DFT results

compound & system & theory & remark & result \\
\hline
TiO2:Al (rutile, 2 Al_Ti + 1 V_O in 16 f.u.) & lowest arrangement found, (110) film strained 50% of the way to the lattice of IrO2, space group Cm, the ideal rutile cell's axes a ≤ b & r2SCAN+rVV10 & not checked against measurements; the rutile cell can't hold a distortion that may lower it; for one orientation of the dopants; undoped rutile TiO2 comes out much too soft; includes local shifts around the defects & mean polar displacement Δ_Ti along a 0.039 Å; mean Ti polar displacement along the b axis 0.039 Å; mean Ti polar displacement ⟨u_c⟩ 0.078 Å \\
(Mg, W) co-doped rutile TiO2 with 1 Mg and 1 W on Ti sites in 8 formula units & lowest arrangement found, stress-free, space group P1, the ideal rutile cell's axes a ≤ b & DFT (PBEsol) & not checked against measurements; undoped rutile TiO2 comes out much too soft; includes local shifts around the defects & mean polar displacement Δ_Ti along a 0.018 Å; mean Ti polar displacement along the b axis 0.011 Å; mean Ti polar displacement ⟨u_c⟩ 0.069 Å \\
perovskite compound BaTiO3 & (110) film at -2% biaxial strain, space group Amm2, pseudocubic axes a ≤ b & DFT (LDA) & not checked against measurements & mean polar displacement Δ_Ti along a 0.081 Å; mean Ti polar displacement along the b axis 0.081 Å; mean Ti polar displacement ⟨u_c⟩ 0.000 Å \\
perovskite SrTiO3 with 1 Hf for Ti in 4 formula units & (111) film at -2% biaxial strain, space group P1, pseudocubic axes a ≤ b ≤ c & DFT (LDA) & not checked against measurements; for one orientation of the dopants; omits the quantum motion that keeps real SrTiO3 non-polar; includes local shifts around the defects & mean polar displacement Δ_Ti along a 0.001 Å; mean Ti polar displacement along the b axis 0.005 Å; mean Ti polar displacement ⟨u_c⟩ 0.043 Å \\
TiO2:Al (rutile, 2 Al_Ti + 1 V_O in 8 f.u.) & lowest arrangement found, (110) film clamped to the lattice of RuO2, space group Cm, the ideal rutile cell's axes a ≤ b & DFT (LDA) & not checked against measurements; undoped rutile TiO2 comes out much too soft; includes local shifts around the defects & mean polar displacement Δ_Ti along a 0.035 Å; mean Ti polar displacement along the b axis 0.035 Å; mean Ti polar displacement ⟨u_c⟩ 0.097 Å \\
anatase TiO2 supercell of 8 formula units with 1 Er substituting for Ti and 1 F for O & lowest arrangement found, stress-free, space group Cmm2, the ideal anatase cell's axes a ≤ b & r2SCAN+rVV10 & not checked against measurements; functionals disagree on whether it's polar; includes local shifts around the defects & mean polar displacement Δ_Ti along a 0.000 Å; mean Ti polar displacement along the b axis 0.000 Å; mean Ti polar displacement ⟨u_c⟩ 0.051 Å \\
perovskite SrTiO3 with 3 Ba for Sr in 4 formula units & lowest arrangement found, (110) film at +2% biaxial strain, space group Pm, pseudocubic axes a ≤ b & DFT (PBEsol) & not checked against measurements; for one orientation of the dopants; omits the quantum motion that keeps real SrTiO3 non-polar; includes local shifts around the defects & mean polar displacement Δ_Ti along a 0.108 Å; mean Ti polar displacement along the b axis 0.108 Å; mean Ti polar displacement ⟨u_c⟩ 0.145 Å \\
SrTiO3 perovskite (2 Sc_Ti + 1 O vacancy per 4 f.u.) & lowest arrangement found, stress-free, space group Cm, pseudocubic axes a ≤ b ≤ c & DFT (PBEsol) & not checked against measurements; omits the quantum motion that keeps real SrTiO3 non-polar; includes local shifts around the defects & mean polar displacement Δ_Ti along a 0.000 Å; mean Ti polar displacement along the b axis 0.153 Å; mean Ti polar displacement ⟨u_c⟩ 0.103 Å; polarization estimated from nominal ionic charges 18.6 μC cm⁻² \\
anatase TiO2 with 1 Mg for Ti and 1 interstitial Mg in 16 formula units & lowest arrangement found, stress-free, space group Pmm2, the ideal anatase cell's axes a ≤ b & DFT (LDA) & not checked against measurements; includes local shifts around the defects & mean polar displacement Δ_Ti along a 0.000 Å; mean Ti polar displacement along the b axis 0.000 Å; mean Ti polar displacement ⟨u_c⟩ 0.004 Å \\
perovskite CaTiO3 with 1 Ti replaced by Ta and 1 O by N in a supercell of 8 formula units & lowest arrangement found, stress-free, space group P1, pseudocubic axes a ≤ b ≤ c & DFT (LDA) & not checked against measurements; functionals disagree on how polar it is; includes local shifts around the defects & mean polar displacement Δ_Ti along a 0.018 Å; mean Ti polar displacement along the b axis 0.010 Å; mean Ti polar displacement ⟨u_c⟩ 0.010 Å \\
TiO2:Sr (rutile, 1 Sr_Ti + 1 V_O in 16 f.u.) & lowest arrangement found, stress-free, space group Cm, the ideal rutile cell's axes a ≤ b & r2SCAN+rVV10 & not checked against measurements; the rutile cell is partly reconstructed; the rutile cell can't hold a distortion that may lower it; undoped rutile TiO2 comes out much too soft; includes local shifts around the defects & mean polar displacement Δ_Ti along a 0.000 Å; mean Ti polar displacement along the b axis 0.000 Å; mean Ti polar displacement ⟨u_c⟩ 0.050 Å \\
Te-substituted rutile TiO2 (3 Te_Ti per 8-f.u. cell) & one quasi-random cell, stress-free, space group C2, the ideal rutile cell's axes a ≤ b & DFT (PBEsol) & not checked against measurements; undoped rutile TiO2 comes out much too soft; includes local shifts around the defects & mean polar displacement Δ_Ti along a 0.172 Å; mean Ti polar displacement along the b axis 0.172 Å; mean Ti polar displacement ⟨u_c⟩ 0.000 Å \\